Compound & Space group & Case & Theory & Result \\
\hline
CdS & R3m & (0001)-plane biaxial strain: +2.25%, cell clamped out of plane & DFT-PBEsol & energy relative to the unstrained cell 10.33 meV/atom; mean in-plane stress, positive in tension 2.844 GPa \\
PdLa$_{2}$Mg$_{2}$ & I4/mmm & (001)-plane biaxial strain: +3%, cell clamped out of plane & PET-MAD-S 1.6 (machine-learned potential) & energy relative to the unstrained cell 13.03 meV/atom; mean in-plane stress, positive in tension 2.479 GPa \\
MoMg$_{3}$P$_{4}$ & Pmn2$_{1}$ & +1% axial strain in the [100] direction & DFT-PBEsol & energy relative to the unstrained cell 0.235 meV/atom; uniaxial stress, positive in tension 0.326 GPa \\
Sn$_{2}$Ge$_{3}$S$_{2}$Te$_{3}$ & Cm & +1% strain along the [100] axis, no transverse cell relaxation & DFT-PBEsol & energy relative to the unstrained cell 0.487 meV/atom; uniaxial stress, positive in tension 0.609 GPa \\